Simulation summary

| formula | space group | method | remark | energy relative to the composition-weighted average of MoFeGa₂Ge₂ and WFeGa₂Ge₂ in their P-4m2 forms [meV/atom] |
|---|---|---|---|---|
| ordered Mo₀.₅W₀.₅FeGa₂Ge₂ | I-42m, tetragonal | MACE-MPA-0 (machine-learned potential) | doubtful: the cell and its end members may not have kept one structure | -0.395 |